DFT results

crystal & space group & functional & result \\
\hline
lanthanum magnesium titanium oxide (La3MgTi4O12) & P1 & HSE06 & calculated minimum vertical gap between the valence and conduction bands 1.63 eV \\
mercury cadmium sulfide (HgCdS2) & P3m1 & GW (G0W0 from r²SCAN) & calculated minimum vertical gap between the valence and conduction bands 1.22 eV; quasiparticle renormalization factor Z at the VBM 0.74; Z_CBM 0.78; calculated band gap including spin-orbit coupling 1.19 eV; calculated minimum direct band gap with spin-orbit coupling 1.19 eV \\
Br2GeLa2 & R-3m & HSE06 & calculated minimum vertical gap between the valence and conduction bands 0.86 eV; calculated band gap including spin-orbit coupling 0.68 eV \\
NaTlHgS2 & C2/m & HSE06 & calculated minimum vertical gap between the valence and conduction bands 1.82 eV; calculated band gap including spin-orbit coupling 1.55 eV; calculated minimum direct band gap with spin-orbit coupling 1.79 eV \\
K3CaHP2O8 & C2/m & HSE06 & calculated minimum vertical gap between the valence and conduction bands 6.91 eV; calculated band gap including spin-orbit coupling 6.91 eV \\
BaF6O4Zr3 & Fm-3m & HSE06 & calculated minimum vertical gap between the valence and conduction bands 6.24 eV; calculated band gap including spin-orbit coupling 6.17 eV \\
C4H6K2MoO11 & P21 & HSE06 & calculated minimum vertical gap between the valence and conduction bands 4.53 eV; calculated band gap including spin-orbit coupling 4.51 eV \\
GaKO8Si3 & P-1 & r²SCAN & calculated minimum vertical gap between the valence and conduction bands 5.38 eV \\
K3Se2Te2V & Fmm2 & HSE06 & calculated minimum vertical gap between the valence and conduction bands 1.51 eV; calculated band gap including spin-orbit coupling 1.42 eV; calculated minimum direct band gap with spin-orbit coupling 1.42 eV \\
CCsN4O2 & P-1 & HSE06 & calculated minimum vertical gap between the valence and conduction bands 2.69 eV; calculated band gap including spin-orbit coupling 2.67 eV \\
SrV2O6 & C2/c & HSE06 & calculated minimum vertical gap between the valence and conduction bands 4.85 eV; calculated band gap including spin-orbit coupling 4.79 eV \\
Br3GeK & P21/m & HSE06 & calculated minimum vertical gap between the valence and conduction bands 3.89 eV; calculated band gap including spin-orbit coupling 3.77 eV \\
potassium barium uranium selenide (K2BaUSe4) & P2/m & HSE06 & calculated minimum vertical gap between the valence and conduction bands 2.51 eV \\
ZnTiNb2O8 & P2 & HSE06 & calculated minimum vertical gap between the valence and conduction bands 4.20 eV; calculated band gap including spin-orbit coupling 4.13 eV \\
FeGa2S3Se & P1 & HSE06 & calculated minimum vertical gap between the valence and conduction bands 3.02 eV \\
Ce2CmO6 & P-3m1 & HSE06 & calculated minimum vertical gap between the valence and conduction bands 0.57 eV \\